Calculated properties

compound	space group	system	functional	remark	result
amorphous SiO2 with a surface concentration of 1.4 free –OH sites/nm²	-	etch step (*O)2SiF2 + HCl(g) → (*O)SiClF2 + *OH (HCl breaking the Si-O back bond; once the site has reacted with 1 HF), at the silicon atom that originally has 1.58 and 1.58 Å Si-F bonds and 1.59 and 1.61 Å Si-O bonds, losing the 1.59 Å bond, 1.45 nm² per cell	transition-state theory on HSE06-D3(BJ)//r2SCAN+rVV10	r2SCAN+rVV10 missed its lab check on barriers; one patch of a glass that a learned potential made; one site of one small amorphous model; the surface is metastable, as it has a lower form	decadic logarithm of the barrier-crossing frequency per vacant site in s⁻¹ from the gas at 1 Torr and 25 °C -17.0; decadic logarithm of the barrier-crossing frequency per vacant site in s⁻¹ from the gas at 1 Torr and 250 °C -9.1; decadic logarithm of the barrier-crossing frequency per vacant site in s⁻¹ from the gas at 1 Torr and 600 °C -4.7; decadic logarithm of the barrier-crossing rate constant in s⁻¹ from the adsorbed state at 25 °C -13.0; decadic logarithm of the barrier-crossing rate constant in s⁻¹ from the adsorbed state at 250 °C -2.6; decadic logarithm of the barrier-crossing rate constant in s⁻¹ from the adsorbed state at 600 °C 2.9
MIM structure with a monoclinic HfO2(010) dielectric, TiN(001) electrodes and 3.7 × 10¹⁴ cm⁻² of excess O	-	H on O's site (2.0 Å into the monoclinic HfO2(010) from the electrode's outer plane; nearest its centre are H at 0.0 Å, Ti at 2.1 Å and Hf at 2.2 Å) in a stack	PBEsol on r2SCAN geometries	atoms' shifts narrowly missed their lab check; one small model of the interface	initial-state contribution to the defect-induced N 1s binding-energy shift ΔEB, averaged over 2 atoms at a distance of 2.8 Å from the defect center 0.08 eV; defect-induced initial-state ΔEB(O 1s) for one atom at a distance of 2.8 Å from the defect center 0.09 eV; defect-induced initial-state ΔEB(O 1s) for one atom at a distance of 3.0 Å from the defect center 0.09 eV; defect-induced initial-state ΔEB(Hf 4f) for one atom at a distance of 3.0 Å from the defect center -0.15 eV; initial-state N 1s core-level shift (CLS) in binding energy due to the defect for a single atom at 3.1 Å from its centre (lower in value of 2 inequivalent sites there) 0.05 eV; defect-induced initial-state N 1s binding-energy shift for one atom 3.1 Å from the defect center (higher-valued of 2 site types at that distance) 0.20 eV
monoclinic hafnia	-	Os_Hf center, charge +1, spin 3/2, about C1 symmetry, nucleus: O with 1 Os at 2.05 Å and 3 Hf at 2.18 to 2.33 Å, 2.05 Å from the atom with the most spin	r2SCAN on HSE06 geometries	-	¹⁷O quadrupolar coupling constant CQ -3.33 MHz; Voronoi spin population of the atom 0.098 electrons
adsorbed CH2CH2OH on Mo(110) (cyclopentadienyl precoverage 2.3 nm⁻²)	-	simulation cell of 1.75 nm² in the surface plane	rev-vdW-DF2	this method missed its lab check on clean surfaces; the clean surface was searched harder than the layer; the clean surface's cell may differ in width	adsorption energy relative to that on the clean surface (positive = destabilized) 0.33 eV
H at the coincidence interface of Rh(111) with O-terminated α-quartz SiO2(0001)	-	one solute atom per 0.81 nm², matched at 13:4 surface cells, rotated by 13.9°, SiO2 strained by -1.5% and -1.5%	r2SCAN	not checked against measurements; an idealized interface, with no sites tried inside the SiO2; the host has moments that may be an artifact; the fracture surfaces are metastable; the bare oxygen-rich face may have a lower form	free surface segregation energy, bulk Rh interstitial site → Rh fracture surface (negative when surface-bound) -2.27 eV
an O vacancy near the interface of orthorhombic HfO2(100) on amorphous SiO2	-	5.8 Å into the orthorhombic HfO2 from interface 1, total charge 0, reaction: among the atoms of the O vacancy + H2, a step that breaks Hf-H and forms Hf-H and Hf-H	HISS	one path at one site in one model; the start was held apart, and is no minimum; not checked against measurements	ΔEIS vs. neutral site + H2(g) -0.42 eV
gallium nitride	-	(As_N–Fe_Ga) defect complex, charge +1, spin 2, about C3v symmetry, nucleus: As with 1 Fe at 2.30 Å and 3 Ga at 2.32 Å, part of the defect, 2.3 Å from the atom with the most spin	HSE06	may be spin-contaminated; the isotropic part lacks core polarization; in a test radical the isotropic part was over 25% off the all-electron value	smallest-magnitude principal value of the ⁷⁵As hyperfine tensor -33.1 MHz; intermediate-magnitude principal value of the ⁷⁵As hyperfine tensor 48.5 MHz; ⁷⁵As A-tensor principal value A3 (ordered by increasing magnitude) 48.5 MHz
hydroxylated α-Al2O3(0001) with 15.3 bridging OH per nm²	-	reaction O-H* + SiMe(NMe2)3 → O-SiMe(NMe2)2* + HNMe2 (first ligand exchange), periodic cell with a 1.37 nm² cross section	r2SCAN+rVV10	-	slab HOMO energy vs. vacuum after reaction (any gas-phase product removed) -4.90 eV; lowest unoccupied orbital energy of the slab on the vacuum scale after the step, once any gaseous product has left -0.63 eV; Δμ⊥ per cell after the step vs. the surface before it (positive outward, any gas product removed) 0.00 e Å
amorphous In-Ga-Zn oxide (In:Ga:Zn = 1:2:1)	-	O atom (bonded to 1 In, 1 Ga and 1 Zn; 3.14 Å from the defect) at interstitial H (charge -1; as H on metal; nearest metals Ga at 1.6 Å, Zn at 2.2 Å, Zn at 2.6 Å, Ga at 3.1 Å and Ga at 3.2 Å)	LAK on r2SCAN geometries	such values missed their lab check; a learned potential made the glass; usually not the lowest form at this charge; includes a lasting rearrangement of the glass	¹⁷O C_Q 5.13 MHz
amorphous In-Ga-Zn oxide (In:Ga:Zn = 1:4:1)	-	O atom (bonded to 1 In and 2 Ga at 1.80 to 2.31 Å), defect-free, quenched sample 6	r2SCAN	such values missed their lab check; a learned potential made the glass; the sign means little, as η is near 1	¹⁷O C_Q -5.27 MHz; quadrupolar asymmetry parameter ηQ 1
pristine In0.5Ga0.5As(110)	-	surface Ga atom (bonded to 3 As, and to O of the adsorbate; 0.6 Å below the adsorbate-free surface's top heavy atom) beside intact adsorbed iPrOH, adsorbate coverage of 0.69 per nm²	r2SCAN+rVV10	the alloy is an ordered stand-in	minimum bond distance r_min(Ga–As) 2.45 Å; maximum Ga–As bond length 2.47 Å; d(Ga–O_ads) 2.06 Å
single CO molecule + free-standing monolayer h-BN with an 16-atom, four-ring pyrene-shaped pore and 10 rim atoms each terminated by one H	-	relaxed defect not equivalent on both faces, the upper face chosen by convention	HSE06-D3(BJ) on r2SCAN+rVV10 geometries	r2SCAN+rVV10 missed its lab check on the few such cases measured; partly strain, at r2SCAN+rVV10's lattice constant	permeation barrier measured from the upper-side physisorbed state 0.047 eV
β-Si3N4(0001) with 6.0 NH2 and 6.0 NH per nm²	-	loss peak (mostly the rock of CH3 bonded to N) in the infrared difference spectrum (after less before, reacting groups only, field normal to the surface, 20 cm-1 line width) of the step N-Hf(NH2)(NEtMe)2* + NH3 → N-Hf(NH2)2(NEtMe)* + HNEtMe (earlier: Hf(NEtMe)4 binds at N-H and loses NEtMe as HNEtMe, then NH3 replaces the grafted group's NEtMe with NH2, releasing HNEtMe), 1.5 nm² cell	r2SCAN+rVV10	not checked against measurements; the product may have lower forms	IR band strength lost per cell, taken as that of one line with the same peak amplitude 5.0 km/mol
aluminum nitride	-	(Zr_Al–H_i) defect complex, charge +1, spin 1/2, about Cs symmetry, nucleus: N with 4 Al at 1.89 to 1.90 Å, 2.29 Å from the atom with the most spin	PBEsol on HSE06 geometries	this charge is never the stable one	a_iso(¹⁴N) 7.18 MHz; dipolar hyperfine coupling T of ¹⁴N (A∥ = A_iso + 2T) 3.51 MHz; ¹⁴N nuclear quadrupole coupling constant -0.09 MHz; Voronoi spin population of the atom 0.067 electrons
diamond cubic Si	Fd-3m	Au on Si's site next to interstitial Cr, net spin 3 μB at charge 0 and 4 μB at charge -1	HISS	such values missed their lab check	luminescence band width at 0 K for capture of an electron by the defect with charge 0 0.09 eV; luminescence band width at 0 K for capture of a hole by the defect with charge -1 0.11 eV
OH adsorbed on Ir(211) precovered with 1.6 (EtCp) per nm²	-	1.82 nm² cell	RPBE//rev-vdW-DF2	the same calculation in rev-vdW-DF2 missed its lab check on clean surfaces	E_form using H2O gas and H2 gas as references -0.20 eV
gas-phase ligand-exchange reaction RuOF4 + SiCl4 → RuOClF3 + SiCl3F	-	-	transition-state theory with Eckart tunneling on CCSD(T)//ωB97X-D3(BJ)	not checked against measurements; its basis overbinds saddles with such heavy atoms, so the barrier is probably too low	log10 k at 100 °C (high-pressure limit, k in cm³ molecule⁻¹ s⁻¹) -22.5; log10 k at 200 °C (high-pressure limit, k in cm³ molecule⁻¹ s⁻¹) -20.9; log10 k at 300 °C (high-pressure limit, k in cm³ molecule⁻¹ s⁻¹) -19.8; log10 k at 400 °C (high-pressure limit, k in cm³ molecule⁻¹ s⁻¹) -19.0
amorphous In-Ga-Zn oxide (In:Ga:Zn = 5:1:6)	-	Zn atom (bonded to 4 O; 2.40 Å from the defect) at interstitial H (charge -1; as a hydroxyl; nearest metals Zn at 2.2 Å, Zn at 2.4 Å, In at 2.5 Å, Zn at 2.7 Å and In at 2.7 Å)	LAK on r2SCAN geometries	such values missed their lab check; a learned potential made the glass; it may ionize in a larger cell; metals trap two of the electrons, and in HSE06 such forms are almost never as stable as charge +1	⁶⁷Zn quadrupolar coupling constant C_Q -9.5 MHz
silicon-rich a-SiN:H ([H] = 13 at.%, cell composition Si52N56H16)	-	reaction Si-Si + NH3 → Si-NH2 + H-Si of one molecule with one Si-Si bond, single site chosen for a low-energy TS: bond length 2.6 Å, Si under attack bound to 2 N and 2 Si, departing Si bound to 1 N and 3 Si with angles of 109°, 112° and 126° to that bond	PBE0-D3(BJ) on r2SCAN+rVV10 geometries	the same calculation in r2SCAN+rVV10 missed its lab check on reaction energies; the glass is a bond-switching model	reaction energy ΔE referenced to the isolated molecule and the bare glass, negative if favorable -0.75 eV
amorphous ternary oxide containing gallium and zinc in a mole ratio of 1 to 2	-	O atom (bonded to 1 Ga and 2 Zn; to 2 Ga and 1 Zn without the defect; 3.77 Å from the defect) at interstitial H (charge -1; as a hydroxyl; nearest metals Zn at 2.2 Å, Zn at 2.4 Å, Zn at 2.4 Å, Zn at 2.5 Å and Zn at 2.6 Å)	LAK on r2SCAN geometries	such values missed their lab check; a learned potential made the glass; metals trap two of the electrons, and in HSE06 such forms are almost never as stable as charge +1; includes a lasting rearrangement of the glass; the sign means little, as η is near 1	¹⁷O C_Q -3.98 MHz
a-InGaZnO (In:Ga:Zn = 4:2:3)	-	Ga atom (neighbours O at 1.81, 1.84 and 1.90 Å; H at 1.59 Å; nearest metal Zn at 2.95 Å; 1.59 Å from the defect) at an O vacancy holding one H (charge -1; as H on metal; the missing O was bonded to 2 In and 1 Ga; nearest metals In at 1.8 Å, In at 1.8 Å, Ga at 2.1 Å, In at 3.1 Å and Ga at 3.2 Å)	HSE06 ΔSCF on r2SCAN geometries	not checked against measurements; a learned potential made the glass; it may ionize in a larger cell; metals trap two of the electrons, and in HSE06 such forms are almost never as stable as charge +1; without the cell's charged background, about 0.2 eV higher per unit of positive charge	ΔEB(Ga 2p) with respect to the pristine-film Ga average 0.17 eV
4H-SiC	P63mc	Ga on Si's site next to vanadium (V, which isn't a vacancy) on Si's site, on the hexagonal site of Si and the quasi-cubic site of Si, net spin 1 μB at charge -1 and 2 μB at charge -2	HISS	the pair isn't bound at some charges; such values missed their lab check	vertical emission energy for radiative capture of an electron by the defect in charge state -1 0.63 eV; vertical photoionization energy for electron emission from charge state -2 1.52 eV; Eem^vert (h⁺ capture, initial q = -2) 2.16 eV; vertical excitation energy from the VBM to the defect level, initial charge state -1 3.05 eV
near-interface Si vacancy at SiO2 on Si(001) (model 3)	-	0.5 Å into Si from interface 1, 4-fold Si-coordinated site	HSE06	one site in one model	M_tot (spin) for charge state -1 1 μB; minimum Si–Si distance across the vacancy (q = -1) 2.50 Å; Hirshfeld spin population of the most spin-polarized atom, Si, charge state -1 0.22 μB
amorphous ternary oxide containing indium and gallium in a mole ratio of 1 to 1	-	In atom (bonded to 5 O; 3.34 Å from the defect) at an O vacancy holding two H (charge 0; as two H on metals; the missing O was bonded to 2 In and 1 Ga; nearest metals Ga at 1.7 Å, In at 2.2 Å, In at 2.2 Å, In at 3.6 Å and Ga at 3.7 Å)	r2SCAN	not checked against measurements; a learned potential made the glass; with the core hole its sign may differ	initial-state In 1s core-level shift (CLS) from the mean In binding energy in the defect-free film -0.08 eV; In 1s BE shift (initial state only, same atom, defective minus pristine) 0.03 eV
uncovered (0001) face of ruthenium	-	band of the C-O stretch of CO bonded to W (the lower in wavenumber of 2 such; 2 modes per cell) at the reacting site after the step W(CO)6 → W(CO)5* + CO*, lateral cell size 1.0 nm²	rev-vdW-DF2	the product may have lower forms	average bond length for the stretching mode 1.154 Å
uncovered (110) face of tantalum	-	C atom (in C2H5; bonded to 2 H and C, and to 3 Ta of the surface) of reacted GaEt3 (split into C2H5Ga (on Ta), C2H5 (on Ta), C2H4 (on Ta) and H (on Ta)), adsorbate coverage of 0.81 per nm²	r2SCAN ΔSCF on r2SCAN+rVV10 geometries	not checked against measurements; other products may be lower	core-level C 1s binding-energy shift (relative to C bonded to 2 H, C and Ga in gaseous GaEt3, after adding the adsorbate-free surface's work function) 0.12 eV; initial-state part of the C 1s shift (relative to C bonded to 2 H, C and Ga in gaseous GaEt3, after adding the adsorbate-free surface's work function) 2.92 eV; final-state (screening) part of the C 1s shift (relative to C bonded to 2 H, C and Ga in gaseous GaEt3, after adding the adsorbate-free surface's work function) -2.80 eV
adsorbed CHC on the (100) surface of rhodium	-	simulation cell of 1.16 nm² in the surface plane	RPBE//rev-vdW-DF2	-	adlayer formation energy per adsorbate at 0.9/nm², with gaseous CH4 and H2 as reference states 2.51 eV; adlayer formation energy per adsorbate at 3.4/nm², with gaseous CH4 and H2 as reference states 2.56 eV; adlayer formation energy per adsorbate at 5.2/nm², with gaseous CH4 and H2 as reference states 2.64 eV; adlayer formation energy per adsorbate at 6.9/nm², with gaseous CH4 and H2 as reference states 2.72 eV; adlayer formation energy per adsorbate at 7.7/nm², with gaseous CH4 and H2 as reference states 3.04 eV; adlayer formation energy per adsorbate at 8.6/nm², with gaseous CH4 and H2 as reference states 3.35 eV
baddeleyite (zirconium dioxide)	-	(Ca_Zr–Nb_Zr) defect complex, charge -1, atom: O with 1 Nb at 1.85 Å, 1 Zr at 2.19 Å and 1 Ca at 2.28 Å, 1.9 Å from the defect	r2SCAN	-	O Bader charge q (ground state) -1.17 e; O Bader charge variation ΔQ with respect to the perfect lattice 0.13 e
amorphous form of Ga2O3	-	O atom (bonded to 3 Ga; 2.67 Å from the defect) at an O vacancy holding one H (charge +1; as H on metal; the missing O was bonded to 3 Ga; nearest metals Ga at 1.7 Å, Ga at 1.9 Å, Ga at 2.3 Å, Ga at 3.0 Å and Ga at 3.7 Å)	r2SCAN	such values missed their lab check; a learned potential made the glass	¹⁷O C_Q 6.82 MHz; quadrupolar asymmetry parameter ηQ 0.28
Mg-substituted wurtzite ZnS (16.7% cation-site substitution)	-	zero stress, single Zn40Mg8S48 SQS, homogeneous polarization switching via the nonpolar h-BN-like phase	r2SCAN+rVV10	-	Ps along c (ΔP/2) 62.6 μC cm⁻²; average anion displacement relative to the cations 1.568 Å; effective anion charge averaged over the switching path -1.98 e
amorphous In-Zn oxide (In:Zn = 1:3)	-	O atom (bonded to 2 In and 3 Zn; to 1 In and 3 Zn without the defect; 3.10 Å from the defect) at interstitial H (charge -1; as a hydroxyl; nearest metals Zn at 2.2 Å, Zn at 2.4 Å, Zn at 2.5 Å, Zn at 2.5 Å and Zn at 2.6 Å)	HSE06 on r2SCAN geometries	such values missed their lab check; a learned potential made the glass; it may ionize in a larger cell; metals trap two of the electrons, and in HSE06 such forms are almost never as stable as charge +1	¹⁷O C_Q -2.56 MHz
H-covered diamond (111) surface	-	reaction SiH3(g) + H* → SiH4(g) (abstraction by a radical) at a surface C atom, 0.88 nm² slab cell	r2SCAN+rVV10	this method missed its lab check on barriers	activation energy from the adsorbed state 0.55 eV; apparent activation energy (TS relative to the separated reactants) 0.37 eV; reverse reaction barrier relative to the adsorbed product state 0.13 eV; energetic span δE, max(Ej − Ei) with state j after state i, desorption included 0.59 eV